DFT results

| Formula | Space group | Method | Remark | Energy of formation [eV per atom] |
|---|---|---|---|---|
| WAu | Cmme | HSE06 hybrid DFT | - | 0.29 |
| hexagonal Sc₂AsS | P6₃/mmc | AM05 | doubtful: it includes the strain energy of another functional's geometry | -1.70 |
| rhombohedral SrMgAgZn | R3m | WC | - | -0.19 |
| Nb4InC2Se | P-6m2 | DFT-LDA | doubtful: it includes the strain energy of another functional's geometry | -0.65 |
| rhombohedral SrGaB₂O₆ | R3̄ | DFT (PBEsol) | - | -2.30 |
| rhombohedral GaAl₆N₃P₄ | R3m | HSE06 hybrid DFT | doubtful: it includes the strain energy of another functional's geometry | -0.59 |
| tetragonal BaScGa | P4/nmm | SevenNet-l3i5 (machine-learned potential) | doubtful: it relaxed to a cell whose proportions differ from the given one's by over 8% | -0.43 |
| KGaAsH | P3m1 | DFT-LDA | - | -0.43 |
| tetragonal Sr₂MnO₂Cl₂ | I4/mmm | r2SCAN meta-GGA | doubtful: it includes the strain energy of another functional's geometry | -2.64 |
| orthorhombic Ag₂CdSiS₂Se₂ | Fmm2 | HSE06 hybrid DFT | - | -0.51 |
| Ag3AuIn8 | Pm-3m | r2SCAN meta-GGA | - | -0.12 |
| orthorhombic TaNb₄N₅ | Amm2 | HSE06 hybrid DFT | - | -1.29 |
| rhombohedral MoZn₃Ga₃ | R3̄m | WC | doubtful: it includes the strain energy of another functional's geometry | -0.07 |
| orthorhombic Hf₂MoN | Immm | DFT-LDA | - | -0.96 |
| hexagonal YP₂ | P6/mmm | RPA@r2SCAN | doubtful: it includes the strain energy of another functional's geometry | -0.74 |
| trigonal Pt₃Cu₂ | P3̄m1 | SevenNet-l3i5 (machine-learned potential) | - | -0.13 |